Calculated properties

diamond cubic silicon, Cr_Si center, charge 0, spin 1, about Td symmetry, nucleus: Si with 4 Si at 2.35 to 2.36 Å, 5.95 Å from the atom with the most spin, mean of 12 alike | DD-PBE0 on HSE06 geometries (remark: may be spin-contaminated; the isotropic part lacks core polarization) | Fermi-contact hyperfine coupling a for silicon-29: 3.11 MHz | anisotropic ²⁹Si hyperfine constant b (A∥ = a + 2b): 0.79 MHz
3C-silicon carbide (F-43m, cubic), V_Si–O_C, 3C polytype, charge 0, spin 1, about C3v symmetry, nucleus: Si with 4 C at 1.83 to 1.91 Å, 1.83 Å from the atom with the most spin, mean of 3 alike | hybrid DFT (HSE06) (remark: the isotropic part lacks core polarization) | Fermi-contact hyperfine coupling a for silicon-29: 12.8 MHz | anisotropic ²⁹Si hyperfine constant b (A∥ = a + 2b): 0.12 MHz
beta-silicon nitride, Sb_N center, charge +1, spin 1/2, on the N site with 3 Si at a mean 1.74 Å, about Cs symmetry, nucleus: Si with 3 N at 1.72 to 1.77 Å and 1 Sb at 2.41 Å, 2.41 Å from the atom with the most spin, mean of 2 alike | DD-PBE0 on HSE06 geometries (remark: this charge is never the stable one; the isotropic part lacks core polarization) | Fermi-contact hyperfine coupling a for silicon-29: 7.92 MHz | anisotropic ²⁹Si hyperfine constant b (A∥ = a + 2b): -1.75 MHz
alpha-quartz silicon dioxide (P3_221, trigonal), N_O center, charge 0, spin 1/2, about C1 symmetry, nucleus: Si with 3 O at 1.61 to 1.62 Å and 1 N at 1.70 Å, 1.7 Å from the atom with the most spin, mean of 2 alike | r2SCAN on HSE06 geometries (remark: the isotropic part lacks core polarization) | Fermi-contact hyperfine coupling a for silicon-29: 41.2 MHz | anisotropic ²⁹Si hyperfine constant b (A∥ = a + 2b): -0.77 MHz